Simulation summary

Calculations on the reactant complex of the gas-phase abstraction Ru(acac)2(CO)2 + CH3 → Ru(CH3C(O)CHC(CH2)O)(acac)(CO)2 + CH4 (doublet; acac: acetylacetonate) with ωB97M-V//ωB97X-D3(BJ) (remark: not checked against measurements) yield an enthalpy at 298 K relative to the separated reactants of -7.3 kJ/mol.